Calculations on FeIr2Al8 (No. 71) with DFT-r2SCAN yield a mean Fe Bader volume of 19.7 Å³, a mean Ir Bader volume of 37.9 Å³ and a mean Al Bader volume of 8.2 Å³.